Compound, Symmetry, System, Theory, Result
VNbCSn, No. 164, "chromium-on-vanadium substitution, on 1 of 8 sublattice sites", PET-OMat-S (machine-learned potential), energy of substitution 0.9 eV
Li2TeI6, -, "Sb substituting for Te in a sheet, 1 in 7", GGA-PBEsol, ionisation energy 6.1 eV
In8Al, No. 139, -, GGA-PBEsol, wavenumber of the lowest-lying optical phonon at the Brillouin zone centre (negative if imaginary) 23.92 cm^-1
TaNbCrFe(110) slab, No. 99, 4.3 Å thick, HSE, "near-Fermi-level density of states (DOS, window half-width ≈ 0.2 eV) 0.636 states/eV per atom; spin polarisation in the vicinity of the Fermi level -16.37 %; largest on-site spin moment 2.975 μB"